Computed values

| Formula | Space group | Theory | Heat of formation [eV/atom] |
|---|---|---|---|
| SrTi3O6 | P4/mmm | PBEsol | -2.77 |
| RbLi2SrSe4 | I4mm | PET-OMat-S (machine-learned potential) | -1.19 |